Task: estimate the HISS result for S on O's site in monoclinic ZrO2 (P21/c) (on the O site with 3 Zr neighbours at a mean 2.09 Å, net spin 1 μB at charge +1 and 0 μB at charge 0) (remark: it has rearranged away from the named sites; one charge is never the lowest (negative U); the host also self-traps holes; such values missed their lab check).
Answer: vertical photoluminescence energy for hole capture at charge 0 0.94 eV and vertical valence-band-to-defect transition energy, initial charge +1 3.64 eV